formula, case, functional, remark, result
gas-phase reaction Zr(OH)3 → Zr(OH)2 + OH, -, PBE0-D3(BJ), not checked against measurements; a ground state's spin is unsure, bond dissociation enthalpy (BDE) at 298 K 544.6 kJ mol⁻¹; ΔS_rxn at 298 K and 1 bar 121 J/(mol K)
gas-phase reaction LaCp3(CO) → LaCp3 + CO, -, PBE0-D3(BJ), not checked against measurements, bond dissociation enthalpy (BDE) at 298 K 41.7 kJ mol⁻¹; ΔS_rxn at 298 K and 1 bar 135 J/(mol K)
the gas-phase reaction GeMe3(OSiMe3) → GeMe3 + OSiMe3, -, CCSD(T)//PBE0-D3(BJ), not checked against measurements, bond dissociation enthalpy (BDE) at 298 K 476.3 kJ mol⁻¹
gas-phase reaction NiCl2(AsH3) → NiCl2 + AsH3, -, r2SCAN-D4//PBE0-D3(BJ), this method missed its lab check, bond dissociation enthalpy (BDE) at 298 K 64.6 kJ mol⁻¹
gas-phase reaction NbOF3 → NbOF2 + F, -, CCSD(T)//PBE0-D3(BJ), not checked against measurements, bond dissociation enthalpy (BDE) at 298 K 598.4 kJ mol⁻¹
gas-phase reaction LuCl3 → LuCl2 + Cl, -, PBE0-D3(BJ), not checked against measurements, bond dissociation enthalpy (BDE) at 298 K 497.0 kJ mol⁻¹; ΔS_rxn at 298 K and 1 bar 135 J/(mol K)
gas-phase reaction SiMe3(CH2tBu) → SiMe3 + CH2tBu, -, r2SCAN-D4//PBE0-D3(BJ), -, bond dissociation enthalpy (BDE) at 298 K 333.8 kJ mol⁻¹
the gas-phase reaction Hf(NMe2)2(OiPr)2 → Hf(NMe2)(OiPr)2 + NMe2, -, CCSD(T)//PBE0-D3(BJ), not checked against measurements, bond dissociation enthalpy (BDE) at 298 K 383.9 kJ mol⁻¹
gas-phase reaction NbF5(NH3) → NbF5 + NH3, -, CCSD(T)//PBE0-D3(BJ), not checked against measurements, bond dissociation enthalpy (BDE) at 298 K 120.9 kJ mol⁻¹
the gas-phase reaction GaF3(OMe2) → GaF3 + Me2O, -, PBE0-D3(BJ), this method missed its lab check, bond dissociation enthalpy (BDE) at 298 K 117.6 kJ mol⁻¹; ΔS_rxn at 298 K and 1 bar 143 J/(mol K)
gas-phase reaction Ru(tBu-amd)2(CO)2 → Ru(tBu-amd)(CO)2 + tBu-amd, "tBu-amd: N,N'-di-tert-butylacetamidinato", r2SCAN-D4//PBE0-D3(BJ), not checked against measurements, bond dissociation enthalpy (BDE) at 298 K 299.4 kJ mol⁻¹
gas-phase reaction Ru(CO)4(N2) → Ru(CO)3(N2) + CO, -, ωB97M-V//PBE0-D3(BJ) in PySCF, this method missed its lab check, bond dissociation enthalpy (BDE) at 298 K 112.9 kJ mol⁻¹
the gas-phase reaction Nb(CF3)Cl4 → NbCl4 + CF3, -, PBE0-D3(BJ), not checked against measurements, bond dissociation enthalpy (BDE) at 298 K 128.5 kJ mol⁻¹; ΔS_rxn at 298 K and 1 bar 182 J/(mol K)
the gas-phase reaction BMe3(NMe3) → BMe3 + NMe3, -, ωB97M-V//PBE0-D3(BJ), this method missed its lab check, bond dissociation enthalpy (BDE) at 298 K 70.2 kJ mol⁻¹; ΔG_rxn at 298 K and 1 bar 9 kJ mol⁻¹; ΔG_rxn at 500 K and 1 bar -30 kJ mol⁻¹; ΔG_rxn at 700 K and 1 bar -67 kJ mol⁻¹
the gas-phase reaction BF(OH)2 → BF(OH) + OH, -, ωB97M(2)//PBE0-D3(BJ), not checked against measurements, bond dissociation enthalpy (BDE) at 298 K 620.0 kJ mol⁻¹
the gas-phase reaction GeI3 → GeI2 + I, -, r2SCAN-D4//PBE0-D3(BJ), -, bond dissociation enthalpy (BDE) at 298 K 117.6 kJ mol⁻¹